OH-terminated amorphous SiO₂ (4.1 OH nm⁻²), etch step (*O)3SiCl + HCl(g) → (*O)2SiCl2 + *OH (HCl breaking the Si-O back bond), scission of the 1.64 Å bond at the Si with starting bonds Si-O 1.61, 1.62, 1.64 Å and Si-Cl 2.04 Å, in-plane cell area 1.45 nm²
functional: r2SCAN+rVV10
remark: one patch of a glass that a learned potential made; one site of one small amorphous model; the reference surface relaxed to a lower form; the surface is metastable, as it has a lower form
zero-point correction to the activation barrier (from the adsorbed state): 0.02 eV
zero-point correction to the transition-state energy (relative to the separated reactants): 0.08 eV
zero-point correction to the adsorption energy before reaction: 0.05 eV
zero-point correction to the reaction energy (from the separated reactants to the product): 0.12 eV

otherwise H-passivated Si(001)-2×1 surface, reaction B2H6(g) → BH3* + BH3(g) (dissociative adsorption) at the two atoms of one dimer (bare Ge and bare Ge), surface supercell of 2.36 nm²
functional: r2SCAN+rVV10
remark: the saddle covers only part of the step
zero-point correction to the activation barrier (from the adsorbed state): -0.08 eV
zero-point correction to the transition-state energy (relative to the separated reactants): -0.06 eV

Ag(111) + 0.9 Cl nm⁻² (terrace), etch step *Ag + *Cl → AgCl(g) (the Ag is an adatom, and takes Cl from the terrace), cell area 1.15 nm²
functional: r2SCAN+rVV10
remark: the saddle may be that of another motion
zero-point correction to the activation barrier: -0.01 eV

dimer-reconstructed Si(100)-(2×1) surface with each dimer atom capped by one H, etch step Cl(g) → Cl (on its neighbour Si), with none of the surface's bonds parted (the first reaction of Cl• near the Si-Si back bond of (*Si)2SiCl2; once the site has reacted with 1 HCl), cell area 1.18 nm²
functional: r2SCAN+rVV10
remark: a structure isn't fully relaxed; its electronic state is in doubt; the etchant has already bound at the start; the saddle may be that of another motion
zero-point correction to the activation barrier (from the start of the path): -0.02 eV

fluorinated α-Al2O3(0001), with 15.3 bridging F per nm², etch step *AlF3 + HCl(g) → *AlF3-Cl + H (on 1 O) (HCl splitting its H-Cl bond), 1.37 nm² cell
functional: r2SCAN+rVV10
zero-point correction to the activation barrier (from the adsorbed state): -0.02 eV
zero-point correction to the transition-state energy (relative to the separated reactants): 0.01 eV
zero-point correction to the adsorption energy before reaction: 0.02 eV

β-Si₃N₄(0001) surface with 6.0 NH₂/nm² and 6.0 NH/nm², reaction N-H* + Ti(NMe2)4 → N-Ti(NMe2)3* + HNMe2 (first ligand exchange), surface supercell of 1.50 nm²
functional: r2SCAN+rVV10
zero-point correction to the activation barrier (from the adsorbed state): -0.11 eV
zero-point correction to the transition-state energy (relative to the separated reactants): -0.10 eV
zero-point correction to the adsorption energy before reaction: 0.01 eV
zero-point correction to the reaction energy (from the separated reactants to the separated products): 0.02 eV

H/Si(001)-(2×1) (H on the remaining sites, one C at the other end of the first atom's dimer), reaction Cl* + H* → HCl(g) (recombinative desorption) at neighbouring atoms of two dimers in one row (Si-Cl and Si-H), surface supercell of 2.36 nm²
functional: r2SCAN+rVV10
remark: the saddle may be that of another motion
zero-point correction to the activation barrier: -0.06 eV

OH-terminated anatase TiO₂(001) with 4.7 terminal OH groups per nm², reaction O-H* + O-Ti(OiPr)3* → (O)2Ti(OiPr)2* + iPrOH (later ligand exchange; following O-H* + Ti(OiPr)4 → O-Ti(OiPr)3* + iPrOH; the grafted Ti is bonded to one O and one OH of the surface), surface supercell of 1.28 nm²
functional: r2SCAN+rVV10
zero-point correction to the activation barrier: -0.09 eV
zero-point correction to the reaction energy (to the separated products): -0.03 eV